Computed values

Mg2GeSiP4 (I-4) | r2SCAN+rVV10 | V/N: 21.3 Å^3/atom
Sc8RuPd5CuHg (P4/nmm) | DFT (r2SCAN) | formation energy: -0.74 eV/atom
Li2Mo3Te4 (P-1) | hybrid DFT (HSE06) | calculated minimum vertical gap between the valence and conduction bands: 1.53 eV | calculated band gap including spin-orbit coupling: 1.36 eV
LaAgSb2 (P4/nmm), (103) face | r2SCAN+rVV10 | E_surf: 0.96 J/m2
BaCa4S5 (I4/mmm) | DFT (r2SCAN) | calculated band gap: 2.53 eV
Zr5TiGeN2Te (Pmmn) | DFT (PBEsol) | formation energy: -1.25 eV/atom
NaMgSbO4 (Pbcn) | DFT (r2SCAN) | bulk modulus K: 118 GPa
CsK3SeS (R-3m) | G0W0@r2SCAN, before the exciton | calculated G0W0 band gap without excitonic effects: 3.80 eV